Computed values

At the r2SCAN+rVV10 with HSE06 band edges level, an Ir(001)/YTaO4(010) stack shows an n-type Schottky barrier height of 1.57 eV.
According to r2SCAN+rVV10 with HSE06 band edges, Cmcm LaRh(001) on P63mc AlN(10-10) (remark: this method failed a lab check: a barrier's change between two metals on one substrate) has an n-type Schottky barrier height of 2.88 eV and a p-type Schottky barrier height of 2.76 eV.
According to r2SCAN+rVV10 with HSE06 band edges, BaSe3(001) [P-42_1m] with a HfN(100) [Fm-3m] overlayer (remark: this method failed a lab check: a barrier's change between two metals on one substrate) has an n-type Schottky barrier height of 0.68 eV and a p-type Schottky barrier height of 1.18 eV.
At the r2SCAN+rVV10 with HSE06 band edges level, P63/mmc Ru(0001) on R-3c Al2O3(0001) (remark: this method failed a lab check: a barrier's change between two metals on one substrate) shows an n-type Schottky barrier height of 3.75 eV and a p-type Schottky barrier height of 4.44 eV.
According to r2SCAN+rVV10 with HSE06 band edges, ZrO2(210) [Pca2_1] with a TaN(11-20) [P-6m2] overlayer (remark: this method failed a lab check: a barrier's change between two metals on one substrate) has an n-type Schottky barrier height of 1.17 eV and a p-type Schottky barrier height of 4.33 eV.
According to r2SCAN+rVV10 with HSE06 band edges, ZnGa2O4(100) [Fd-3m] with a Ni3S2(10-11) [R32] overlayer (remark: this method failed a lab check: a barrier's change between two metals on one substrate) has an n-type Schottky barrier height of 0.45 eV and a p-type Schottky barrier height of 3.97 eV.
According to r2SCAN+rVV10 with HSE06 band edges, a Na(110)/CaTiO3(001) stack has an n-type Schottky barrier height of -0.15 eV.
At the r2SCAN+rVV10 with HSE06 band edges level, an Au(001)/TiO2-ended BaTiO3(001) stack shows an n-type Schottky barrier height of 0.34 eV.
At the r2SCAN+rVV10 with HSE06 band edges level, a CuAu(101)/CaZrO3(001) stack shows an n-type Schottky barrier height of 2.08 eV.
At the r2SCAN+rVV10 with HSE06 band edges level, IrP3(110) [Im-3] with a FeRh(110) [Pm-3m] overlayer (remark: this method failed a lab check: a barrier's change between two metals on one substrate) shows an n-type Schottky barrier height of 1.06 eV and a p-type Schottky barrier height of -0.36 eV.
At the r2SCAN+rVV10 with HSE06 band edges level, ZrO2(111) [Fm-3m] with a TaB(001) [Cmcm] overlayer (remark: this method failed a lab check: a barrier's change between two metals on one substrate) shows an n-type Schottky barrier height of 0.90 eV and a p-type Schottky barrier height of 4.10 eV.
According to r2SCAN+rVV10 with HSE06 band edges, I-4 Zr3Te(110) on Fm-3m MnSe(100) (remark: this method failed a lab check: a barrier's change between two metals on one substrate) has an n-type Schottky barrier height of 0.74 eV and a p-type Schottky barrier height of 1.45 eV.
At the r2SCAN+rVV10 with HSE06 band edges level, ML WSi2N4 supported on Pt(110) (remark: this method failed a lab check: a barrier's change between two contacts, against spectra) shows an n-type Schottky barrier height of 1.048 eV and a p-type Schottky barrier height of 1.646 eV.
According to r2SCAN with hybrid band edges, amorphous Ta0.6Ti0.4O2.3 on Si (remark: a learned potential made the glass; this method failed its lab check) has an electron injection barrier of 0.389 eV and a hole injection barrier of 3.796 eV.
According to r2SCAN with HSE06 band edges, the PdGa5/AlP(001) interface (remark: this method failed its lab check) has an n-type Schottky barrier height of 0.76 eV and a p-type Schottky barrier height of 1.50 eV.
At the r2SCAN with HSE06 band edges level, VRh on GaN(0001) (remark: this method failed its lab check) shows an n-type Schottky barrier height of 0.94 eV and a p-type Schottky barrier height of 2.21 eV.
According to r2SCAN+rVV10 with HSE06 band edges, MgO(100) [Fm-3m] with a MoN(10-10) [P6_3mc] overlayer (remark: this method failed a lab check: a barrier's change between two metals on one substrate) has an n-type Schottky barrier height of 2.08 eV and a p-type Schottky barrier height of 4.62 eV.
At the r2SCAN with HSE06 band edges level, the NbC/Si(001) interface (remark: this method failed its lab check) shows an n-type Schottky barrier height of 0.22 eV and a p-type Schottky barrier height of 0.90 eV.
At the r2SCAN+rVV10 with HSE06 band edges level, NaNO3(0001) [R-3c] with a CoSi2(111) [Fm-3m] overlayer (remark: this method failed a lab check: a barrier's change between two metals on one substrate) shows an n-type Schottky barrier height of 1.55 eV and a p-type Schottky barrier height of 3.58 eV.
At the r2SCAN+rVV10 with HSE06 band edges level, CdSe(10-10) [P6_3mc] with a Ni(111) [Fm-3m] overlayer (remark: this method failed a lab check: a barrier's change between two metals on one substrate) shows an n-type Schottky barrier height of 0.03 eV and a p-type Schottky barrier height of 1.43 eV.
According to r2SCAN+rVV10 with HSE06 band edges, InAs(100) [F-43m] with a VP(10-10) [P6_3/mmc] overlayer (remark: this method failed a lab check: a barrier's change between two metals on one substrate) has an n-type Schottky barrier height of -0.47 eV and a p-type Schottky barrier height of 0.76 eV.
According to r2SCAN+rVV10 with HSE06 band edges, HfZrO4(102) [P2_1] [ferroelectric hafnia (210)] with a Ti2AlN(0001) [P6_3/mmc] overlayer (remark: this method failed a lab check: a barrier's change between two metals on one substrate) has an n-type Schottky barrier height of 1.31 eV and a p-type Schottky barrier height of 4.41 eV.
At the r2SCAN+rVV10 with HSE06 band edges level, Cmcm YSi(010) on P63/mmc LiO(10-10) (remark: this method failed a lab check: a barrier's change between two metals on one substrate) shows an n-type Schottky barrier height of 1.32 eV and a p-type Schottky barrier height of 3.05 eV.
According to r2SCAN+rVV10 with HSE06 band edges, LaTaO4(001) [P2_1/c] with a Pd5B2(100) [C2/c] overlayer (remark: this method failed a lab check: a barrier's change between two metals on one substrate) has an n-type Schottky barrier height of 1.51 eV and a p-type Schottky barrier height of 3.48 eV.
According to r2SCAN with HSE06 band edges, V3Si on O-terminated diamond(110) (remark: this method failed its lab check) has an n-type Schottky barrier height of 3.26 eV and a p-type Schottky barrier height of 2.03 eV.
At the r2SCAN+rVV10 with HSE06 band edges level, Rb2PbCl6(100) [Fm-3m] with a RuO2(110) [P4_2/mnm] overlayer (remark: this method failed a lab check: a barrier's change between two metals on one substrate) shows an n-type Schottky barrier height of 0.20 eV and a p-type Schottky barrier height of 2.08 eV.
According to r2SCAN with hybrid band edges, amorphous Dy2Sr2O5 on GaN (remark: a learned potential made the glass; this method failed a lab check: barrier for electrons; 4f levels left out) has an electron injection barrier of 1.141 eV.
According to r2SCAN+rVV10 with HSE06 band edges, La(111) on KCl(001) (rock salt structure) has an n-type Schottky barrier height of 1.38 eV.
At the r2SCAN+rVV10 with HSE06 band edges level, a TiN(001)/polar orthorhombic hafnia-structured HfO2(110) stack shows an n-type Schottky barrier height of 1.99 eV. Experimentally, TiN on HfO2 has a Schottky barrier for electrons of 2.55 eV (film, thick HfO2 on thin SiO2, zero-field extrapolation, internal photoemission).
According to r2SCAN with hybrid band edges, amorphous Lu0.7Ga0.3O1.09N0.27 on top of Si (remark: a learned potential made the glass; this method failed its lab check) has an electron injection barrier of 1.00 eV and a hole injection barrier of 2.075 eV.
At the r2SCAN with HSE06 band edges level, ZrVSi on InAlP2(001) (remark: this method failed its lab check) shows an n-type Schottky barrier height of 0.93 eV and a p-type Schottky barrier height of 1.30 eV.
At the r²SCAN level, the Pd(001)/GaN(0001) contact (remark: the cell has a built-in field; an idealized interface; this method failed its lab check on Si and Ge) shows a Schottky barrier height for electrons of 1.34 eV and a Schottky barrier height for holes of 1.01 eV.